tetragonal ordered TiFe$_2$Ge$_{0.5}$Si$_{0.5}$ (P4/mmm, no. 123) / r²SCAN / magnetic moment per atom 0.00 μ_B/atom